DFT results

When missing O atom near the interface of amorphous Al2O3 with amorphous In3GaZn2O8 (mixed Al/Ga/In coordination (1/1/1), 0.1 Å inside a-In3GaZn2O8 from interface 1) is calculated with HSE06 hybrid DFT (remark: one site in one model; one charge is only metastable; the glass itself may hold the carrier; this method missed its lab check; includes rebonding), the vertical CTL (0 → +1) referenced to the VBM of a-In3GaZn2O8 is 0.54 eV, the energy gained by relaxing the defect in charge state +1 from the geometry of charge state 0 is 1.92 eV and the total mass-weighted displacement, +1/0 is 8.6 amu^½ Å.